Task: estimate the ωB97X-D3(BJ) result for the reaction MoI$_{4}$(g) + SiHCl$_{3}$(g) → Mo(SiCl$_{3}$)I$_{3}$(g) + HI(g).
Answer: Mo–I bond distance (reacting bond, first reactant) 2.53 angstrom, Mayer bond order of the reacting Mo-I bond in the first reactant 1.28, Hirshfeld stockholder charge of the first reactant's molybdenum atom 0.34 e, r(H-Si) for the reacting bond of reactant 2 1.47 angstrom and Mayer bond index for the H-Si bond that reacts in the second reactant 0.94

Task: estimate the ωB97X-D3(BJ) result for the transition state of the gas-phase ligand exchange MoO2I2 + SiCl4 → MoO2ClI + SiCl3I (singlet path).
Answer: r_Mo–I (breaking bond) 2.73 angstrom, Mayer bond order of the breaking Mo–I bond 0.76, r_Si–Cl (breaking bond) 2.28 angstrom, Mayer bond order of the breaking Si–Cl bond 0.72, r(Mo–Cl) for the bond being formed 2.54 angstrom and BO_Mayer(Mo–Cl) of the forming bond 0.54